Computed values

Task: estimate the r2SCAN meta-GGA result for IrNbTaZr (No. 216).
Answer: electronic density of states N(E<sub>F</sub>) with SO coupling 0.77 per eV per atom and cohesive energy per atom with spin-orbit coupling (SOC) 6.92 eV atom⁻¹

Task: estimate the r2SCAN meta-GGA result for AlAuCaGa (No. 12).
Answer: electronic density of states N(E<sub>F</sub>) with SO coupling 0.28 per eV per atom

Task: estimate the r2SCAN meta-GGA result for Ni3Rh2Te8 (C2/m).
Answer: electronic density of states N(E<sub>F</sub>) with SO coupling 0.54 per eV per atom

Task: estimate the r2SCAN meta-GGA result for AuSrZn<sub>11</sub> (No. 12).
Answer: electronic density of states N(E<sub>F</sub>) with SO coupling 0.33 per eV per atom

Q: What does r2SCAN meta-GGA give for Y2Au2GeSi (P3m1)?
A: The electronic density of states N(E<sub>F</sub>) with SO coupling is 0.26 per eV per atom.

Q: What does r2SCAN meta-GGA give for AuPt<sub>2</sub>Rh (No. 123)?
A: The electronic density of states N(E<sub>F</sub>) with SO coupling is 0.92 per eV per atom.

Task: estimate the r2SCAN meta-GGA result for Ir<sub>3</sub>Sb<sub>4</sub>Sr<sub>2</sub> (No. 69).
Answer: electronic density of states N(E<sub>F</sub>) with SO coupling 0.59 per eV per atom

Q: What does r2SCAN meta-GGA give for AlFe<sub>2</sub>Pt (No. 216)?
A: The electronic density of states N(E<sub>F</sub>) with SO coupling is 0.48 per eV per atom and the cohesive energy per atom with spin-orbit coupling (SOC) is 4.96 eV atom⁻¹.

Q: What does r2SCAN meta-GGA give for C<sub>4</sub>TeY<sub>6</sub> (No. 63)?
A: The electronic density of states N(E<sub>F</sub>) with SO coupling is 0.22 per eV per atom.

Task: estimate the r2SCAN meta-GGA result for MoScW (No. 74).
Answer: electronic density of states N(E<sub>F</sub>) with SO coupling 1.04 per eV per atom

Q: What does r2SCAN meta-GGA give for Ag<sub>3</sub>F<sub>6</sub>I<sub>2</sub>Tc (No. 2)?
A: The electronic density of states N(E<sub>F</sub>) with SO coupling is 0.53 per eV per atom.

Q: What does r2SCAN meta-GGA give for Ca<sub>2</sub>Ga<sub>4</sub>InPt<sub>3</sub> (No. 115)?
A: The electronic density of states N(E<sub>F</sub>) with SO coupling is 0.42 per eV per atom.

Q: What does r2SCAN+rVV10 give for Cu<sub>2</sub>NiTe<sub>4</sub>Zn (No. 121)?
A: The electronic density of states N(E<sub>F</sub>) with SO coupling is 0.64 per eV per atom.

Q: What does r2SCAN meta-GGA give for Fe<sub>5</sub>Ta<sub>4</sub>Ti (No. 123)?
A: The electronic density of states N(E<sub>F</sub>) with SO coupling is 0.60 per eV per atom and the cohesive energy per atom with spin-orbit coupling (SOC) is 5.86 eV atom⁻¹.

Q: What does r2SCAN meta-GGA give for PtSi2 (C2/m)?
A: The electronic density of states N(E<sub>F</sub>) with SO coupling is 0.18 per eV per atom and the cohesive energy per atom with spin-orbit coupling (SOC) is 5.14 eV atom⁻¹.

Q: What does r2SCAN+rVV10 give for CuMnTe<sub>4</sub> (No. 14)?
A: The electronic density of states N(E<sub>F</sub>) with SO coupling is 0.33 per eV per atom.

Q: What does r2SCAN meta-GGA give for Sc2HfZrO (P4/mmm)?
A: The electronic density of states N(E<sub>F</sub>) with SO coupling is 0.85 per eV per atom and the cohesive energy per atom with spin-orbit coupling (SOC) is 5.69 eV atom⁻¹.

Task: estimate the r2SCAN meta-GGA result for Ag<sub>6</sub>AuZn<sub>2</sub> (No. 12).
Answer: electronic density of states N(E<sub>F</sub>) with SO coupling 0.26 per eV per atom

Q: What does r2SCAN meta-GGA give for CuAgAuAl (F-43m)?
A: The electronic density of states N(E<sub>F</sub>) with SO coupling is 0.25 per eV per atom.

Task: estimate the r2SCAN+rVV10 result for CsNiS<sub>3</sub>U (No. 63).
Answer: electronic density of states N(E<sub>F</sub>) with SO coupling 0.29 per eV per atom

Q: What does r2SCAN meta-GGA give for NbPt<sub>6</sub>Ti<sub>5</sub> (No. 65)?
A: The electronic density of states N(E<sub>F</sub>) with SO coupling is 0.72 per eV per atom and the cohesive energy per atom with spin-orbit coupling (SOC) is 5.96 eV atom⁻¹.

Q: What does r2SCAN meta-GGA give for Ca2MgNi4Sb3 (P-4m2)?
A: The electronic density of states N(E<sub>F</sub>) with SO coupling is 0.51 per eV per atom.

Q: What does r2SCAN meta-GGA give for CoLaSn<sub>2</sub> (No. 63)?
A: The electronic density of states N(E<sub>F</sub>) with SO coupling is 0.41 per eV per atom.

Task: estimate the r2SCAN meta-GGA result for Am<sub>4</sub>NpO<sub>10</sub> (No. 139).
Answer: electronic density of states N(E<sub>F</sub>) with SO coupling 0.75 per eV per atom